Simulation summary

| crystal | theory | height of Mn above the clean surface's top atoms [Å] | displacement of Mn from the lattice site [Å] | distance from Mn to the nearest Ru [Å] | Bader charge of Mn [e] | change in the slab's magnetic moment [μB] | largest displacement of a host atom [Å] |
|---|---|---|---|---|---|---|---|
| Mn in place of one Ru atom 4.4 Å below the Ru(10-11) surface | rev-vdW-DF2 | -4.39 | 0.02 | 2.61 | 0.47 | 0.9 | 0.05 |